DFT results

Task: estimate the DFT-PBEsol result for the (100) surface plane of ThPd2Si2 (space group I4/mmm) (4.2 Å thick layer).
Answer: surface formation energy 1.8 J m-2

Q: What does SCAN give for the (11-20) surface plane of magnesium germanium nitride (space group P3m1) (11.2 Å thick layer) (remark: doubtful: it includes the strain energy of another functional's geometry)?
A: The surface formation energy is 1.3 J m-2.

Task: estimate the DFT-PBEsol result for the (100) surface of PtNiSi2 (space group Pmn21) (5.2 Å film) (remark: doubtful: it includes the strain energy of another functional's geometry).
Answer: surface formation energy 1.9 J m-2

Q: What does DFT-PBEsol give for the (110) surface plane of Li2PdGa (space group F-43m) (8.5 Å thick layer)?
A: The surface formation energy is 1.1 J m-2.

Q: What does SevenNet-l3i5 (machine-learned potential) give for the (100) surface of rutile VO2 (space group P42/mnm) (9.1 Å film)?
A: The surface formation energy is 0.9 J m-2.

Q: What does DFT-PBE give for the (11-20) surface plane of In2PAs (space group R3m) (6.4 Å thick layer)?
A: The surface formation energy is 0.5 J m-2.

Task: estimate the WC result for the (10-10) surface plane of Al6As5P (space group P31m) (6.0 Å thick layer) (remark: doubtful: it includes the strain energy of another functional's geometry).
Answer: surface formation energy 0.8 J m-2

Q: What does PET-OMat-S (machine-learned potential) give for the (11-20) surface plane of cadmium germanium nitride (space group P3m1) (6.6 Å thick layer)?
A: The surface formation energy is 0.5 J m-2.

Q: What does PET-OMat-S (machine-learned potential) give for the (11-20) surface plane of ZrMoCN (space group P3m1) (7.5 Å thick layer)?
A: The surface formation energy is 2.2 J m-2.

Task: estimate the PET-MAD-S 1.6 (machine-learned potential) result for the (001) surface plane of rock-salt zirconium carbide (space group Fm-3m) (9.3 Å thick layer).
Answer: surface formation energy 1.8 J m-2
Measurements on ZrC (Fm-3m) find a mean surface energy of 0.9 J/m².

Task: estimate the DFT-PBEsol result for the (11-20) surface plane of Cs2BrCl (space group R-3m) (10.0 Å thick layer).
Answer: surface formation energy 0.2 J m-2

Q: What does optB86b-vdW give for the (100) surface plane of B3Sb2As (space group Imm2) (3.6 Å thick layer) (remark: doubtful: it includes the strain energy of another functional's geometry)?
A: The surface formation energy is 1.1 J m-2.

Task: estimate the DFT-PBE result for the (001) surface plane of RuPt4 (space group Immm) (20.7 Å thick layer) (remark: doubtful: it includes the strain energy of another functional's geometry).
Answer: surface formation energy 1.7 J m-2

Task: estimate the PET-OMAD-S+D3(BJ) (machine-learned potential) result for the (100) surface plane of GaAl4Sb5 (space group Imm2) (6.5 Å thick layer).
Answer: surface formation energy 0.8 J m-2

Q: What does DFT-PBEsol give for the (100) surface of LaIrSi3 (space group I4mm) (6.4 Å film)?
A: The surface formation energy is 1.4 J m-2.

Q: What does PBEsol+D3(BJ) give for the (111) surface plane of antifluorite lithium selenide (3.4 Å thick layer)?
A: The surface formation energy is 0.7 J m-2.

Task: estimate the DFT (LDA) result for the (110) surface plane of half-Heusler LuPtBi (9.2 Å thick layer).
Answer: surface formation energy 1.3 J m-2

Task: estimate the BLYP result for the (0001) surface plane of low quartz (silica) (7.4 Å thick layer) (remark: doubtful: it includes the strain energy of another functional's geometry).
Answer: surface formation energy 2.1 J m-2
As measured, SiO2 (quartz, P3121) has a mean surface energy of 0.78 J/m² (powder).

Q: What does DFT-PBE give for the (010) surface plane of Ge2N2O (space group Cmc21) (8.7 Å thick layer) (remark: doubtful: it includes the strain energy of another functional's geometry)?
A: The surface formation energy is 1.4 J m-2.

Q: What does DFT-PBEsol give for the (100) surface plane of HfVO4 (space group P-421m) (9.3 Å thick layer)?
A: The surface formation energy is 0.9 J m-2.

Task: estimate the PET-OMat-S (machine-learned potential) result for the (100) surface plane of LaMnRuSi2 (space group I-4m2) (4.1 Å thick layer).
Answer: surface formation energy 1.7 J m-2

Task: estimate the PET-MAD-S 1.6 (machine-learned potential) result for the (001) surface plane of epsilon-iron monosilicide (space group P213) (6.6 Å thick layer).
Answer: surface formation energy 2.7 J m-2

Q: What does LAK give for the (11-20) surface of ScGaN2 (space group P3m1) (5.0 Å film) (remark: doubtful: it includes the strain energy of another functional's geometry)?
A: The surface formation energy is 1.6 J m-2.

Q: What does PET-MAD-S 1.6 (machine-learned potential) give for the (010) surface plane of HfTa3 (space group Cmmm) (7.1 Å thick layer)?
A: The surface formation energy is 2.3 J m-2.

Task: estimate the DFT-PBEsol result for the (100) surface of Hf3ZrTi2N6 (space group C2/m) (14.1 Å film).
Answer: surface formation energy 3.0 J m-2

Q: What does AM05 give for the (010) surface of HfSnS4 (space group Pc) (18.9 Å film) (remark: doubtful: it includes the strain energy of another functional's geometry)?
A: The surface formation energy is 0.4 J m-2.

Q: What does PET-OMat-S (machine-learned potential) give for the (100) surface plane of CoNiSi (space group Pnma) (4.9 Å thick layer)?
A: The surface formation energy is 2.1 J m-2.

Q: What does DFT-PBEsol give for the (11-20) surface of Al2PAs (space group R3m) (5.9 Å film)?
A: The surface formation energy is 0.9 J m-2.

Q: What does DFT (LDA) give for the (100) surface of C54 TiGe2 (space group Fddd) (3.7 Å film) (remark: doubtful: it includes the strain energy of another functional's geometry)?
A: The surface formation energy is 1.7 J m-2.

Q: What does MACE-MPA-0 (machine-learned potential) give for the (110) surface plane of LiAg2Ge (space group Fm-3m) (9.1 Å thick layer)?
A: The surface formation energy is 0.7 J m-2.

Task: estimate the DFT-PBEsol result for the (010) surface plane of In2AlP2Sb (space group Imm2) (6.3 Å thick layer).
Answer: surface formation energy 0.7 J m-2

Task: estimate the rVV10 result for the (100) surface plane of ThCo2Si2 (space group I4/mmm) (6.0 Å thick layer) (remark: doubtful: it includes the strain energy of another functional's geometry).
Answer: surface formation energy 2.0 J m-2